DFT results

compound & space group & case & method & result \\
\hline
strontium metaplumbate (SrPbO3) & I4/mcm, tetragonal & - & SevenNet-0 (machine-learned potential) & lowest q = 0 optical phonon frequency ν_opt (minus sign if imaginary) -124.4 cm-1 \\
Sc2O2Te & I4/mmm & - & DFT (r2SCAN) & hole eff. mass (directional harmonic avg.) 0.388 m_0 \\
Sn2SrPbO6 & P-6m2, hexagonal & at 1.5 GPa & DFT (r2SCAN) & cell parameter a 5.642 Å; unit cell dimension c 5.418 Å; D_calc 6.985 g cm⁻³; mean nearest-neighbour distance 2.226 Å; shortest center-to-vertex distance in the Sn coordination polyhedron 2.075 Å; largest Sn–ligand distance in the first coordination shell 2.080 Å \\
FeVBaO4 & Cm, monoclinic & - & DFT (r2SCAN) & net spin moment 0.0 Bohr magnetons per atom \\
VHfO4 & P-4m2, tetragonal & - & LDA+U & lowest q = 0 optical phonon frequency ν_opt (minus sign if imaginary) -96.32 cm-1 \\
FeRe13B6 & P3m1, trigonal & - & DFT (PBE) & net spin moment 0.1 Bohr magnetons per atom \\
Hf3SrBa2O9 & P4/mmm, tetragonal & - & DFT (PBE) & electron band mass 0.48 m_0 \\
Hf5Sc & P-62m, hexagonal & at 2 GPa & DFT (PBE) & cell volume per atom 22 Å³ per atom \\